formula; space group; case; theory; DOS within ~0.2 eV of E_F [states/eV per atom]; avg. Fermi velocity v_F [10⁵ m/s]
InCuO2; R3m; -0.75% uniaxial deformation along [11-20]; DFT-PBEsol; 0.384; 1.760